crystal & space group & theory & result \\
\hline
Cs$_{2}$FeLi$_{3}$O$_{4}$ & Ibam & r2SCAN+U & closest Fe–O contact distance 1.90 Å; closest Li–O contact distance 1.99 Å; closest Cs–O contact distance 3.24 Å \\
IrMg$_{6}$RhSr$_{2}$ & Fm$\bar{3}$m & r2SCAN & closest Mg–Rh contact distance 2.52 Å; closest Mg–Ir contact distance 2.53 Å; closest Sr–Mg contact distance 3.57 Å \\
Al$_{4}$Ca$_{3}$Sn$_{2}$ & P$\bar{6}$2m & r2SCAN & distance between nearest aluminum atoms 2.84 Å; closest Al–Sn contact distance 2.91 Å; closest Ca–Al contact distance 3.04 Å \\
In$_{2}$K$_{3}$O$_{6}$Pd & C2/m & r2SCAN & closest Pd–O contact distance 2.09 Å; closest In–O contact distance 2.17 Å; closest K–O contact distance 2.62 Å \\
Ce3NiSi3 & Imm2 & r2SCAN & closest Ni–Si contact distance 2.25 Å; distance between nearest silicon atoms 2.46 Å; closest Ce–Ni contact distance 2.96 Å; closest Ce–Si contact distance 3.06 Å \\
CNbSnV & P$\bar{3}$m1 & r2SCAN & closest V–C contact distance 2.07 Å; closest Nb–C contact distance 2.18 Å; closest V–Sn contact distance 2.88 Å \\
CdMnO$_{6}$Pt & P$\bar{3}$1c & r2SCAN & closest Mn–O contact distance 1.88 Å; closest Pt–O contact distance 1.95 Å; closest Cd–O contact distance 2.28 Å \\
In$_{4}$Y$_{3}$ & R$\bar{3}$ & r2SCAN & closest Y–In contact distance 3.12 Å; distance between nearest indium atoms 3.16 Å \\
La12Rh6Sn & Im-3 & r2SCAN & closest La–Rh contact distance 2.69 Å; closest La–Sn contact distance 3.74 Å \\
Cs$_{2}$Cu$_{3}$F$_{12}$Ti & P2$_{1}$/c & r2SCAN+U & closest Ti–F contact distance 1.87 Å; closest Cu–F contact distance 1.90 Å; closest Cs–F contact distance 3.08 Å \\
Fe2P2O7 & C2/m & r2SCAN+U & closest P–O contact distance 1.52 Å; closest Fe–O contact distance 2.07 Å \\
InLaOSe$_{2}$ & P4/nmm & r2SCAN & closest La–O contact distance 2.40 Å; closest In–Se contact distance 2.51 Å \\